{"compound": "rhombohedral Hf4Mn2Fe3Co3", "space_group": "R-3m, #166", "method": "DFT-r2SCAN", "near-Fermi-level density of states (DOS, window half-width ≈ 0.4 eV) [states/eV per atom]": 0.657, "spin polarisation in the vicinity of the Fermi level [%]": -7.96, "largest local spin magnetic moment μ_spin [Bohr magnetons]": 2.555}